Simulation summary

[PBEsol] C14 Fe2Nb, -3% biaxial strain in the (0001) plane (remark: doubtful): ε_⊥ (normal to the (0001) plane) = 2.387 %
[r2SCAN] Ba2Sr2Mn3F14 (space group P-62m): maximum atom-resolved spin moment = 4.610 μ_B